Calculated properties

At the SevenNet-0 (machine-learned potential) level, the Nᵢ⁰ defect in tetragonal CsO₂ (in the cesium-rich limit, using a cell of 24 atoms) shows a formation energy of -0.8 eV.
According to N12, the v_{Fe}⁰ defect (next to 6 Co and 2 Ni) in orthorhombic Fe₄Co₃Ni (Pmmm) (32-atom cell, chemical potentials of the pure elements) (remark: doubtful: it includes the strain energy of another functional's geometry) has a formation energy of 1.8 eV.
At the WC level, the v_{Ge}⁰ defect (next to 2 Si and 2 Sn) in triclinic Sn₅Ge₃Si₄ (P1) (24-atom cell, chemical potentials of the pure elements) (remark: doubtful: it includes the strain energy of another functional's geometry) shows a formation energy of 1.0 eV.
According to LDA, the Teᵢ⁰ defect in trigonal TiSn₃S₆Te₂ (P3m1) (36-atom cell, chemical potentials of the pure elements) (remark: doubtful: it includes the strain energy of another functional's geometry) has a formation energy of 1.1 eV.
According to MS1, the S_{Se}⁰ defect in orthorhombic ordered Cd₀.₅Hg₀.₅S₀.₅Se₀.₅ (Pmn2₁) (32-atom cell, chemical potentials of the pure elements) (remark: doubtful: it includes the strain energy of another functional's geometry) has a formation energy of 0.0 eV.
At the TM level, the Au_{Ag}⁰ defect in orthorhombic Au₆Ag₂Ge (Cmmm) (27-atom cell, chemical potentials of the pure elements) (remark: doubtful: it includes the strain energy of another functional's geometry) shows a formation energy of 0.0 eV.
At the HSE06 level, the Ir_{Sb}⁰ defect in orthorhombic Y₅Ir₂Sb (Fmmm) (32-atom cell, chemical potentials of the pure elements) (remark: doubtful: it includes the strain energy of another functional's geometry) shows a formation energy of 1.3 eV.
According to PET-OMat-S+D3(BJ) (machine-learned potential), the Sb_{Bi}⁰ defect in tetragonal Ga₂SbBi (P-4m2) (32-atom cell, chemical potentials of the pure elements) has a formation energy of -0.4 eV.
At the PET-OMat-S (machine-learned potential) level, the v_{Ge}⁰ defect in hexagonal Fe₆Ge₂P (P-62m) (27-atom cell, chemical potentials of the pure elements) shows a formation energy of 1.7 eV.
According to r2SCAN, a neutral Ga vacancy (site 1 of 4) in In4Ga4P7As (P1) (32-atom cell, from the pure elements) (remark: doubtful: it includes the strain energy of another functional's geometry) has a formation energy of 4.2 eV.
At the r2SCAN level, the v_{Ge}⁰ defect in α-cristobalite GeO₂ (P4₁2₁2) (in the oxygen-rich limit, using a cell of 24 atoms) shows a formation energy of 6.7 eV.
According to PET-MAD-S 1.6 (machine-learned potential), the Sn_{Au}⁰ defect (10-fold site) in tetragonal Au₂Cu₂Sn (I4mm) (25-atom cell, chemical potentials of the pure elements) has a formation energy of 0.5 eV.
According to PET-OMat-S (machine-learned potential), the Ga_{Sb}⁰ defect (site 4 of 7) in monoclinic In₃Ga₂Al₂Sb₇ (Cm) (42-atom cell, chemical potentials of the pure elements) has a formation energy of 1.5 eV.
At the r2SCAN+D4 level, the v_{Zn}⁰ defect (site 1 of 2) in monoclinic ordered Mg₀.₄Hg₀.₂Zn₀.₄Se (Cm) (30-atom cell, chemical potentials of the pure elements) shows a formation energy of 3.9 eV.
According to r2SCAN, the v_{Hf}⁰ defect (site 3 of 3) in rhombohedral Hf₅Ga₂N₃ (R-3m) (40-atom cell, chemical potentials of the pure elements) has a formation energy of 2.6 eV.
At the PBEsol level, the v_{Mo}⁰ defect (site 2 of 2) in trigonal TiMoSiC₃ (P3m1) (48-atom cell, chemical potentials of the pure elements) shows a formation energy of 3.3 eV.
According to optB86b-vdW, the Cᵢ⁰ defect in tetragonal Ca₈AuBi₅ (I-4) (28-atom cell, chemical potentials of the pure elements) (remark: doubtful: it includes the strain energy of another functional's geometry) has a formation energy of 2.9 eV.
At the LDA level, the Sc_{Ge}⁰ defect in hexagonal Sc₄InGeC₂ (P-6m2) (32-atom cell, chemical potentials of the pure elements) (remark: doubtful: it includes the strain energy of another functional's geometry) shows a formation energy of 1.4 eV.
According to TM, a neutral Cu vacancy (next to 5 Al, 6 Cu and 1 Ga) in Cu7GaAl4 (P-1) (24-atom cell, from the pure elements) (remark: doubtful: it includes the strain energy of another functional's geometry) has a formation energy of 1.2 eV.
At the PET-OMAD-S (machine-learned potential) level, the Arᵢ⁰ defect in tetragonal CaIr₂Ge₂ (I4/mmm) (25-atom cell, chemical potentials of the pure elements) shows a formation energy of 6.0 eV.
At the r2SCAN level, the v_{S}⁰ defect (next to 4 Zn) in monoclinic MgZn₅S₃Se₃ (Cm) (36-atom cell, chemical potentials of the pure elements) shows a formation energy of 4.1 eV.
At the PET-OMat-S (machine-learned potential) level, a neutral Pt interstitial in ScPt3Ga3 (R-3) (28-atom cell, from the pure elements) shows a formation energy of 0.6 eV.
At the PBEsol level, the v_{Pd}⁰ defect in tetragonal TaPdZn₂ (P4/mmm) (32-atom cell, chemical potentials of the pure elements) shows a formation energy of 1.5 eV.
At the HSE06 level, a neutral In vacancy (site 1 of 4) in MgY2In9 (P4/mmm) (24-atom cell, from the pure elements) (remark: doubtful: it includes the strain energy of another functional's geometry) shows a formation energy of 0.5 eV.
At the r2SCAN level, the Rh_{Pt}⁰ defect in tetragonal MoRhPt (I4mm) (27-atom cell, chemical potentials of the pure elements) shows a formation energy of 0.2 eV.
According to AM05, the v_{Ti}⁰ defect (15-fold site) in orthorhombic Ti₃AlO (Cmcm) (30-atom cell, chemical potentials of the pure elements) (remark: doubtful: it includes the strain energy of another functional's geometry) has a formation energy of 2.6 eV.
According to r2SCAN+D3(BJ)-ATM, a neutral Zn-on-Ge antisite in Cu9Zn2Ge (P4/mmm) (48-atom cell, from the pure elements) has a formation energy of -0.3 eV.
According to r2SCAN+D3(BJ)-ATM, the Te_{S}⁰ defect (next to 3 Hf) in trigonal Hf₂ZrS₄Te₂ (P-3m1) (36-atom cell, chemical potentials of the pure elements) has a formation energy of 1.5 eV.
According to PBEsol, the v_{O}⁰ defect (next to 1 Fe) in rhombohedral LiFePb₂O₆ (R3) (40-atom cell, chemical potentials of the pure elements) has a formation energy of 1.6 eV.
At the SCAN+rVV10 level, the v_{Hf}⁰ defect in monoclinic K₂PbHfSe₄ (P2/m) (32-atom cell, chemical potentials of the pure elements) (remark: doubtful: it includes the strain energy of another functional's geometry) shows a formation energy of 6.6 eV.
According to MACE-MPA-0 (machine-learned potential), the v_{Sr}⁰ defect in hexagonal SrPdIn (P-6m2) (36-atom cell, chemical potentials of the pure elements) has a formation energy of 2.2 eV.
According to PBEsol, the v_{Ba}⁰ defect in cubic Ba₂LuBiO₆ (Fm-3m) (30-atom cell, chemical potentials of the pure elements) has a formation energy of 9.0 eV.